With r2SCAN+rVV10, we obtain for Al_6 on clean TaC(100) (lowest heaped or upright form) a min. d(Al–Al), intracluster of 2.59 Å, a shortest adsorbate–C(surface) distance of 2.01 Å, a net Bader charge of the cluster of 3.12 e, a net spin magnetisation of the cluster by Hirshfeld partitioning of 0.0 Bohr magnetons and a metal–support adhesion energy of the whole cluster, with the free cluster held in its adsorbed shape (positive if bound) of 11.75 eV.